PBE+D3(BJ) gives ordered W0.25Mo0.75S2 in No. 44 a formation energy per atom of -1.01 eV/atom.
GGA-PBE predicts that ordered Hf0.4Ti0.6N in No. 166 (+1.6% uniaxial strain along [0001]) has a DOS within ~0.2 eV of EF of 0.379 states/eV per atom.